HSE run on Co2 Fe1 Ga2 Ir2 Zn1 (No. 74) finished: calculated band-gap energy = 0.00 eV
HSE run on NiPd5In4 (C2/m), on the lattice of NiAu5In4 finished: calculated band-gap energy = 0.00 eV